{"compound": "In4AlP5", "space_group": "Cm", "system": "on the lattice of In4AlAs5", "method": "GGA-PBEsol", "mean electron mass [m_e]": 0.04}
{"compound": "MnGeO3 ilmenite", "system": "-2.4% [0001] uniaxial strain", "method": "HSE", "calculated band gap [eV]": 3.44}
{"compound": "2H-MoTe2", "method": "DFT-LDA", "hole mass (harmonic mean over directions) [m_e]": 1.308}
{"compound": "rhombohedral ordered AlP0.75As0.25", "space_group": "R3m, #160", "system": "[0001]–[11-20] shear strain: +3%", "method": "r²SCAN", "hole mass (harmonic mean over directions) [m_e]": 0.359}